Computed values

crystal  space group  case  theory  remark  As–O interatomic distance (3 closest O neighbours) [angstrom]  As–Zn interatomic distance (3 closest Zn neighbours) [angstrom]  distance between As and its 4th closest O neighbour [angstrom]
zinc indium gallium oxide (ZnInGaO$_{4}$)  #160  As interstitial defect, ordered host, defect in charge state +3  DFT-PBEsol  its small supercell probably lowers the symmetry  1.86  2.50  2.59